compound & space group & case & method & remark & result \\
\hline
bimolecular oxidative-addition reaction between Pt(CH3)2(g) and NH3(g) producing PtH(CH3)2(NH2)(g) & - & - & ωB97X-D3(BJ) & - & activation entropy at 298 K and 1 bar (from separated reactants, singlet path) -147.4 J/(mol K); zero-point contribution to the activation enthalpy (from separated reactants, singlet path) -0.9 kJ/mol \\
In-substituted polar orthorhombic HfO2 with In on 18.8% of cation sites and 4.69% of the O sites vacant to compensate it & - & at zero stress, single quasirandom Hf26In6O61 supercell without domain walls, tensor axes: 1 long axis, 3 along P (P = 0 in fluorite) & DFT (r2SCAN) & not checked against measurements; the polar phase is strongly distorted & elastic constant C44 66 GPa; elastic constant C55 52 GPa; elastic constant C66 89 GPa \\
surface reaction CHCHCHCCHO* + O* ⟶ CHCHCHCCO* + OH* on the Cu(111) slab & - & - & harmonic transition-state theory on r2SCAN+rVV10//rev-vdW-DF2 & the same calculation in rev-vdW-DF2 missed its lab check on barriers & log10 of the forward rate constant in s⁻¹ (200 °C, per site at unit coverages) 0.4; log10 of the forward rate constant in s⁻¹ (300 °C, per site at unit coverages) 2.7; log10 of the forward rate constant in s⁻¹ (400 °C, per site at unit coverages) 4.4; log10 of the backward rate constant in s⁻¹ (300 °C, per site at unit coverages) 0.0 \\
O vacancy close to the interface of a HfO2/SiO2 gate stack on Si0.75Ge0.25(001) biaxially strained to match Si & - & 0.7 Å into the amorphous SiO2 from interface 1, the upper (001) face of Si0.75Ge0.25 against SiO2, total charge +1, reaction: among the atoms of Si-H-Si, a step that breaks Si-H and forms Si-Si and O-H & DFT (r2SCAN) & one path at one site in one model; a more direct path may be much lower; not checked against measurements & forward barrier 2.32 eV \\
Si_3≡Si• defect near the interface of the La-doped HfO2/SiO2/Si(001) stack & - & distance from interface 4 0.7 Å, within Si, underside (001) face adjoining SiO2 & DFT (r2SCAN) & one site in one model; shallow levels aren't counted & stable charge across the gap of Si 0.00 e \\
amorphous In-Zn oxide (In:Zn = 1:3) & - & In atom (bonded to 6 O and 1 H; to 6 O without the defect; 2.09 Å from the defect) at an O vacancy holding one H (charge -1; as H on metal; the missing O was bonded to 1 In and 3 Zn; nearest metals In at 1.4 Å, Zn at 1.8 Å, Zn at 2.1 Å, Zn at 2.7 Å and Zn at 3.3 Å) & DFT (r2SCAN) & such values missed their lab check, which had only other elements; a learned potential made the glass; it may ionize in a larger cell; metals trap two of the electrons, and in HSE06 such forms are almost never as stable as charge +1 & quadrupole coupling C_Q of ¹¹⁵In 112 MHz; field-gradient asymmetry η 0.85 \\
Ga2O3 with an amorphous structure & - & O atom (bonded to 4 Ga; 3.80 Å from the defect) at interstitial H (charge -1; as a hydroxyl; nearest metals Ga at 2.5 Å, Ga at 2.6 Å, Ga at 2.6 Å, Ga at 2.7 Å and Ga at 3.0 Å) & DFT (r2SCAN) & such values missed their lab check; a learned potential made the glass; metals trap two of the electrons, and in HSE06 such forms are almost never as stable as charge +1 & quadrupole coupling C_Q of ¹⁷O -1.51 MHz; field-gradient asymmetry η 0.80 \\
rutile tin dioxide & - & nitrogen-on-oxygen substitution (N_O), charge state -1, free-carrier scattering neglected, defect concentration 1 × 10²⁰ cm⁻³, directionally averaged & HSE06 (partly with r2SCAN force constants) + T-matrix and Boltzmann transport & the same calculation in r2SCAN missed its lab check on dopants that give free carriers; the defect's scattering is probably a little low & reduction of the lattice thermal conductivity at 300 K 5.3 %; added thermal resistivity at 300 K 1.2 m K/kW \\
amorphous Al2O3 surface bearing 7.2 OH groups per nm² & - & reaction Mo(cht)(CO)3 → Mo(cht)(CO)2* + CO (Mo(cht)(CO)3 = tricarbonyl(cycloheptatriene)molybdenum) at a full inhibitor layer of acetylacetone (enol) (bound by Hacac + OH* → C5H7O2* + H2O; 3.6 per nm²), less one molecule per cell,, 1.11 nm² slab cell, gas phase at 10 Pa & transition-state theory on HSE06-D3(BJ)//r2SCAN+rVV10 & not checked against measurements; a lower path may exist; an unconfirmed saddle; one patch of a glass that a learned potential made; the slab has a lower form; with estimated vibrations & log10 of the net rate per site in s⁻¹, ignoring competing reactions (150 °C) -29.1; log10 of the net rate per site in s⁻¹, ignoring competing reactions (250 °C) -24.0; log10 of the net rate per site in s⁻¹, ignoring competing reactions (350 °C) -20.5 \\
low-density amorphous InGaZnO4 (5.24 g/cm³) & - & O atom (neighbours Zn at 1.91 Å (which has 3 O), In at 2.06 Å (4 O), In at 2.29 Å (6 O); 1.98 Å from the defect) with the most spin in its sphere at an O vacancy holding one H (charge 0; as H on metal; the missing O was bonded to 1 In and 2 Zn; nearest metals Zn at 1.8 Å, In at 1.9 Å, Zn at 2.1 Å, Zn at 2.5 Å and Zn at 3.2 Å) & HSE06 on r2SCAN geometries & not checked against measurements; a learned potential made the glass; this form is never the stable one in HSE06 & isotropic ¹⁷O hyperfine coupling -69.0 MHz; principal ¹⁷O hyperfine value (smallest in size) -44.0 MHz; principal ¹⁷O hyperfine value (middle in size) -45.0 MHz; principal ¹⁷O hyperfine value (largest in size) -119 MHz \\
titanium disilicide & Fddd, no. 70 & isolated 0.64 nm thick (001) slab, a < b < c, 3 atomic layers thick, ordered H adlayer on the top surface at 5.1 atoms/nm² & DFT (r2SCAN) & - & relaxed interlayer spacing (layers 1 and 2 from the top) 2.171 Å; relaxed interlayer spacing (layers 2 and 3 from the top) 2.166 Å \\
an isolated pair of neutral Ca and Hg atoms & - & lowest electronic state found, classical scattering by the repulsive part of the potential, by centre-of-mass energy & scalar-relativistic PBE0 & not checked against measurements & momentum-transfer cross section (at 100 eV) 4.66 Å²; momentum-transfer cross section (at 300 eV) 2.85 Å²; momentum-transfer cross section (at 1000 eV) 1.57 Å²; momentum-transfer cross section (at 3000 eV) 0.822 Å² \\